| compound | symmetry | case | functional | static refractive index in the independent-particle approximation | static birefringence Δn (IPA) |
|---|---|---|---|---|---|
| Ge2S5Tl2 | C2/c | gap: HSE06, wavelength: 589, thickness: 500 | r2SCAN with independent particles and HSE06's gap, at long wavelengths | 2.40 | 0.003 |